First-principles data

Within DFT (r2SCAN), SrAg2Sn2 in I4/mmm is found to have a Sr-site V_zz of 3.06 ×10²¹ V/m², a η_Q(Sr) of 0.00, a magnitude of the Sr quadrupole coupling constant of 22.6 MHz, a max. NQR freq. (Sr) of 3.76 MHz, an Ag-site V_zz of -3.61 ×10²¹ V/m² and a η_Q(Ag) of 0.00.
Within DFT (r2SCAN), Bi2Pd3O8 in No. 12 is found to have a Bi-site V_zz of -7.67 ×10²¹ V/m², a η_Q(Bi) of 0.49, a magnitude of the Bi quadrupole coupling constant of 78.3 MHz and a max. NQR freq. (Bi) of 12.8 MHz.
Ba2Mg4InSn3 in No. 115 was studied in DFT (r2SCAN), where its Ba-site V_zz equals 3.90 ×10²¹ V/m², its η_Q(Ba) equals 0.44, its magnitude of the Ba quadrupole coupling constant equals 22.2 MHz, its max. NQR freq. (Ba) equals 11.5 MHz, its In-site V_zz equals -19.7 ×10²¹ V/m² and its η_Q(In) equals 0.00.
SrVOSe2 in No. 12 was studied in DFT (r2SCAN), where its Sr-site V_zz equals 2.01 ×10²¹ V/m², its η_Q(Sr) equals 0.39, its magnitude of the Sr quadrupole coupling constant equals 14.8 MHz, its max. NQR freq. (Sr) equals 2.44 MHz, its O-site V_zz equals -2.03 ×10²¹ V/m² and its η_Q(O) equals 0.12.